Compound  Space group  Case  Method  Remark  top zone-centre optical mode [1/cm]
NiAu2Sn2  P-6m2  -  r2SCAN  without LO-TO splitting  189
ordered Mg0.2Zn0.8Se  I-4m2  in the unit cell of MgZn4S5  PBEsol  without LO-TO splitting  401
CuZn2AlS4  I-42m  -  PBEsol  without LO-TO splitting  430
CV2  P-3m1  +2.4% [11-20] uniaxial strain  HISS  doubtful: the cells may differ in a second way, such as a distortion that only some of them made, so their differences needn't come from the stated change; without LO-TO splitting  761